Simulation summary

| Compound | Case | Theory | Remark | log10(k_∞/cm³ molecule⁻¹ s⁻¹) at 100 °C | log10(k_∞/cm³ molecule⁻¹ s⁻¹) at 200 °C | log10(k_∞/cm³ molecule⁻¹ s⁻¹) at 300 °C | log10(k_∞/cm³ molecule⁻¹ s⁻¹) at 400 °C |
|---|---|---|---|---|---|---|---|
| homogeneous gas reaction in which BF₃ and BCl₃ swap ligands to yield BClF₂ and BCl₂F | - | transition-state theory with Eckart tunneling on PW6B95-D3(BJ)//ωB97X-D3(BJ) | not checked against measurements | -23.6 | -21.6 | -20.3 | -19.3 |
| gas-phase ligand exchange Ru(CH3)Cp(CO)2 + AlH3 → RuH(CH3)(CO)2 + AlH2Cp | - | transition-state theory with Eckart tunneling on ωB97M-V//ωB97X-D3(BJ) | not checked against measurements; in ωB97M-V at 300 °C it's limited by the products' separation, so only an upper bound | -26.7 | -22.3 | -19.5 | -17.8 |
| gas-phase reaction MoO2Br2 + Si(OH)2(OSiH3)2 → MoO2(OSi(OH)(OSiH3)2)Br + HBr | second reactant: a molecular model of a geminal silanol; surface modeled: silica | transition-state theory with Eckart tunneling on PBE0-D3(BJ)//ωB97X-D3(BJ) | not checked against measurements; another of the model's groups binds in the highest saddle, which may lie too low | -21.3 | -20.4 | -19.8 | -19.3 |
| gas-phase abstraction WH2Cp2 + Cl → WHCp2 + HCl | - | transition-state theory with Eckart tunneling on ωB97M-V//ωB97X-D3(BJ) | not checked against measurements; in ωB97M-V at 300 °C it's limited by collisions, so only an upper bound; overstated, as the saddle lies below the reactants; strong spin-orbit coupling is left out | -9.4 | -9.4 | -9.3 | -9.3 |
| homogeneous gas reaction in which TaBr₅ and Si₂H₆ swap ligands to yield TaHBr₄ and SiH₃SiH₂Br | - | transition-state theory with Eckart tunneling on PBE0-D3(BJ)//ωB97X-D3(BJ) | not checked against measurements | -23.1 | -21.3 | -20.1 | -19.2 |
| the gas-phase insertion TiI4 + SiF2 → Ti(SiF2I)I3 | - | transition-state theory with Eckart tunneling on r2SCAN-D4//ωB97X-D3(BJ) | the same calculation in ωB97M-V missed its lab check on rates; overstated, as the saddle lies below the reactants; may be far slower at low pressure | -12.9 | -13.1 | -13.2 | -13.3 |
| homogeneous gas reaction in which BCl₃ and Al(C₂H₅)₃ swap ligands to yield BCl₂CH₂CH₃ and Al(C₂H₅)₂Cl | - | transition-state theory with Eckart tunneling on ωB97M-V//ωB97X-D3(BJ) | not checked against measurements; overstated, as the saddle lies below the reactants | -15.4 | -15.3 | -15.2 | -15.2 |
| the gas-phase abstraction ScBr3 + H → ScBr2 + HBr | - | transition-state theory with Eckart tunneling on ωB97M-V//ωB97X-D3(BJ) | not checked against measurements; in ωB97M-V at 300 °C it's limited by the products' separation, so only an upper bound; overstated, as the saddle lies below the reactants | -14.0 | -12.6 | -11.8 | -11.1 |
| homogeneous gas reaction in which RhH(CO)₄ and SiH₂Cl₂ swap ligands to yield RhCl(CO)₄ and SiH₃Cl | - | transition-state theory with Eckart tunneling on ωB97M-V//ωB97X-D3(BJ) | not checked against measurements; part of the path wasn't followed, so the barrier may be higher | -33.9 | -29.8 | -27.1 | -25.1 |
| the gas-phase protolysis TaCl5 + (CH3)3CNH2 → Ta((CH3)3CNH)Cl4 + HCl | - | transition-state theory with Eckart tunneling on r2SCAN-D4//ωB97X-D3(BJ) | the same calculation in ωB97M-V missed its lab check on rates | -19.3 | -18.4 | -17.8 | -17.3 |
| gas-phase formation of MoO(SiH₃)Cl₂ and HCl from MoOCl₃ and SiH₄ by silylation | - | transition-state theory with Eckart tunneling on CCSD(T)//ωB97X-D3(BJ) | not checked against measurements; its basis overbinds saddles with such heavy atoms, so the barrier is probably too low | -28.7 | -25.4 | -23.2 | -21.6 |
| gas-phase abstraction Co(acac)2 + H → Co(CH3C(O)CHC(CH2)O)(acac) + H2 | acac: acetylacetonate | transition-state theory with Eckart tunneling on PBE0-D3(BJ)//ωB97X-D3(BJ) | not checked against measurements | -12.4 | -12.0 | -11.7 | -11.4 |
| the gas-phase oxidative addition Rh(Me-amd)(CO)2 + SiH4 → RhH(Me-amd)(SiH3)(CO)2 | Me-amd: N,N'-dimethylacetamidinate | transition-state theory with Eckart tunneling on PBE0-D3(BJ)//ωB97X-D3(BJ) | the same calculation in ωB97M-V missed its lab check on rates; may be far slower at low pressure | -19.6 | -18.3 | -17.5 | -16.9 |
| the gas-phase ligand exchange TiCl4 + SiH3N(CH3)2 → Ti(N(CH3)2)Cl3 + SiH3Cl | - | transition-state theory with Eckart tunneling on PW6B95-D3(BJ)//ωB97X-D3(BJ) | not checked against measurements | -20.3 | -19.3 | -18.6 | -18.1 |
| gas-phase formation of Y(SiH₃)Cl₂ and SiH₃Cl from YCl₃ and Si₂H₆ by silylation | - | transition-state theory with Eckart tunneling on PW6B95-D3(BJ)//ωB97X-D3(BJ) | not checked against measurements | -27.9 | -24.4 | -22.5 | -21.2 |
| the gas-phase reaction Si(CH3)3(NHSi(CH3)3) + Si(CH3)(OSiH3)3 → Si(CH3)4 + Si(CH3)3(NHSi(OSiH3)3) | second reactant: a molecular model of a methyl; surface modeled: a low-k organosilicate | transition-state theory with Eckart tunneling on ωB97M-V//ωB97X-D3(BJ) | not checked against measurements | -52.0 | -45.0 | -40.4 | -37.2 |
| abstraction reaction MoO₂I₂ + H → MoO₂I + HI in the gas phase | - | transition-state theory with Eckart tunneling on PBE0-D3(BJ)//ωB97X-D3(BJ) | not checked against measurements; in ωB97M-V at 300 °C it's limited by collisions, so only an upper bound; part of the path wasn't followed, so the barrier may be higher; a far lower saddle may exist; overstated, as the saddle lies below the reactants | -8.7 | -8.6 | -8.6 | -8.5 |
| gas-phase formation of MoO(SiCl₃)Cl₃ and SiCl₄ from MoOCl₄ and Si₂Cl₆ by silylation | - | transition-state theory with Eckart tunneling on PBE0-D3(BJ)//ωB97X-D3(BJ) | not checked against measurements | -41.4 | -36.0 | -32.4 | -29.9 |
| the gas-phase silylation Rh(EtCp)(CO)2 + SiH4 → Rh(SiH3)(CO)2 + EtCpH | EtCpH: 1-ethylcyclopentadiene | transition-state theory with Eckart tunneling on PW6B95-D3(BJ)//ωB97X-D3(BJ) | not checked against measurements; part of the path wasn't followed, so the barrier may be higher | -32.4 | -28.3 | -25.6 | -23.7 |
| abstraction reaction WOCl₄ + H → WOCl₃ + HCl in the gas phase | - | transition-state theory with Eckart tunneling on ωB97M-V//ωB97X-D3(BJ) | not checked against measurements; strong spin-orbit coupling is left out | -12.0 | -11.6 | -11.2 | -11.0 |
| the gas-phase insertion SiCl(CH3)3 + SiCl2 → CH3Si(CH3)2SiCl3 | - | transition-state theory with Eckart tunneling on PW6B95-D3(BJ)//ωB97X-D3(BJ) | the same calculation in ωB97M-V missed its lab check on rates; may be far slower at low pressure | -21.3 | -20.0 | -19.2 | -18.5 |
| homogeneous gas reaction in which NbF₅ and SiH(CH₃)₃ swap ligands to yield NbHF₄ and SiF(CH₃)₃ | - | transition-state theory with Eckart tunneling on PBE0-D3(BJ)//ωB97X-D3(BJ) | not checked against measurements | -22.1 | -20.5 | -19.5 | -18.7 |
| the gas-phase abstraction AlCl3 + SiCl3 → AlCl2 + SiCl4 | - | transition-state theory with Eckart tunneling on PW6B95-D3(BJ)//ωB97X-D3(BJ) | - | -19.5 | -18.6 | -17.9 | -17.5 |
| gas-phase reaction HfCpCl3 + Si(OH)(OSiH3)3 → Hf(OSi(OSiH3)3)CpCl2 + HCl | second reactant: a molecular model of a lone silanol; surface modeled: silica | transition-state theory with Eckart tunneling on PBE0-D3(BJ)//ωB97X-D3(BJ) | not checked against measurements; overstated, as the saddle lies below the reactants | -17.1 | -17.2 | -17.3 | -17.3 |